Calculated properties

Mg solute at the Σ5 (310)[001] STGB in bcc W (1.26 at/nm² of solute) was studied in PBEsol (remark: the same calculation in r2SCAN missed its lab check), where its most negative segregation energy among the sites, from the most stable site in bulk W (negative = attractive) equals -0.23 eV.